First-principles data

[DFT-r2SCAN] orthorhombic La2 P4 Pt1 Rh3 in No. 21, Au_Rh (4-fold site), sublattice concentration 1/9 (remark: doubtful: it includes the strain energy of another functional's geometry): substitution energy = 0.71 eV
[MS-B86bl] orthorhombic Bi1 La5 Rh2 in No. 69, Sb_Bi, sublattice concentration 1/4 (remark: doubtful: it includes the strain energy of another functional's geometry): substitution energy = -0.41 eV
[r2SCAN+SOC] Ba2In7Al in C222, Pb substituting for In (site 1 of 5), 1 in 21 (remark: doubtful: it includes the strain energy of another functional's geometry): substitution energy = 0.30 eV
[DFT-HSE06] AgGa3As2Se2 in P-4m2, Ca substituting for Ag, 1 in 4 (remark: doubtful: it includes the strain energy of another functional's geometry): substitution energy = -1.96 eV
[DFT-r2SCAN] kesterite-type CZTS, Se_Zn, sublattice concentration 1/4: substitution energy = 3.71 eV
[PET-OMAD-S (machine-learned potential)] CdZnSeTe in Pmn21, Cu substituting for Zn, 1 in 8: substitution energy = 1.10 eV
[DFT-PBEsol] monoclinic Cu2 Sn1 Te3 in No. 8, I_Te (next to 3 Cu and 1 Sn), sublattice concentration 1/15: substitution energy = 0.07 eV
[PET-OMat-S (machine-learned potential)] hexagonal Bi2 Ca1 In2 in No. 194, Mg_Ca, sublattice concentration 1/6: substitution energy = 1.54 eV
[DFT (LDA)] MnGaGe in P4/nmm, Sb substituting for Ge, 1 in 8 (remark: doubtful: it includes the strain energy of another functional's geometry): substitution energy = 0.60 eV
[DFT-HSE06] stannite-type Cu2CdGeTe4, Sc_Cd, sublattice concentration 1/4 (remark: doubtful: it includes the strain energy of another functional's geometry): substitution energy = -0.88 eV
[r2SCAN+D3(BJ)] monoclinic S1 Se2 Zn3 in No. 9, I_S, sublattice concentration 1/6 (remark: doubtful: it includes the strain energy of another functional's geometry): substitution energy = 2.89 eV
[r2SCAN+rVV10] monoclinic Ca2 Ir1 La1 Sr1 in No. 10, Pt_Ir, sublattice concentration 1/6 (remark: doubtful: it includes the strain energy of another functional's geometry): substitution energy = -1.10 eV
[DFT-HSE06] hexagonal C1 Mo1 N1 Ti1 in No. 186, S_N, sublattice concentration 1/8 (remark: doubtful: it includes the strain energy of another functional's geometry): substitution energy = 0.69 eV
[mBEEF] cubic tantalum carbide, Na_Ta, sublattice concentration 1/27 (remark: doubtful): substitution energy = 2.54 eV
[r2SCAN+rVV10] Nb2CoSi2 in C2/m, Fe substituting for Co, 1 in 6: substitution energy = 0.59 eV
[DFT-r2SCAN] orthorhombic Cl1 Eu1 O3 Se1 in No. 62, Ga_Se, sublattice concentration 1/4 (remark: doubtful: the run may have ended in a false, metastable or unconverged electronic or spin state): substitution energy = 0.41 eV
[mBEEF] tetragonal S4 Sn1 Y5 in No. 87, Br_S, sublattice concentration 1/12 (remark: doubtful: it includes the strain energy of another functional's geometry): substitution energy = 1.99 eV
[DFT-PBEsol] trigonal Ga1 Li1 O6 Pb2 in No. 162, In_Pb, sublattice concentration 1/6: substitution energy = -0.33 eV
[DFT-PBEsol] Heusler TiCu2Al, Ru_Ti, sublattice concentration 1/8: substitution energy = 1.82 eV
[PBEsol+D3(BJ)] tetragonal CZTSe in No. 121, Ga_Cu, sublattice concentration 1/10 (remark: doubtful: it includes the strain energy of another functional's geometry): substitution energy = 0.21 eV
[r2SCAN-L] cubic Cd1 F6 Mg1 Rb2 in No. 225, Hg_Cd, sublattice concentration 1/4 (remark: doubtful: it includes the strain energy of another functional's geometry): substitution energy = 2.71 eV
[DFT-HSE06] tetragonal Sc1 Sn2 Zr3 in No. 115, Si_Sn, sublattice concentration 1/8: substitution energy = -0.41 eV
[DFT-r2SCAN] Cd4S3Te in Pm, Tl substituting for Cd (site 2 of 4), 1 in 16: substitution energy = 1.42 eV
[DFT-HSE06] Co3N in P6322, As substituting for N, 1 in 6 (remark: doubtful: it includes the strain energy of another functional's geometry): substitution energy = -1.12 eV
[PET-OMAD-S (machine-learned potential)] monoclinic C1 N4 Nb2 Zr3 in No. 8, Hf_Nb (next to 3 C and 3 N), sublattice concentration 1/6: substitution energy = -1.20 eV
[SevenNet-l3i5 (machine-learned potential)] trigonal Al9 Co1 Mo1 Nb1 in No. 149, Ga_Al (site 3 of 4), sublattice concentration 1/27: substitution energy = 0.30 eV
[DFT-PBEsol] orthorhombic Ag1 Br1 Hg1 S1 in No. 51, Te_S, sublattice concentration 1/8: substitution energy = 0.28 eV
[DFT-r2SCAN] monoclinic Si4 Ta1 W1 in No. 12, Bi_Si (next to 5 Si, 4 Ta and 1 W), sublattice concentration 1/24: substitution energy = 3.47 eV
[r2SCAN+rVV10] cubic Cr4 Hf1 Nb1 in No. 216, Mn_Cr, sublattice concentration 1/16: substitution energy = -0.11 eV
[DFT-r2SCAN] trigonal Ag2 In3 La3 Rh1 in No. 157, Zn_In, sublattice concentration 1/9: substitution energy = 0.69 eV
[DFT-PBEsol] γ2-Mn5Al8, Li_Al (next to 7 Al and 5 Mn), sublattice concentration 1/16 (remark: doubtful): substitution energy = 1.09 eV
[DFT-PBEsol] tetragonal sodium tetraselenide in No. 122, S_Se (4-fold site), sublattice concentration 1/32: substitution energy = -0.06 eV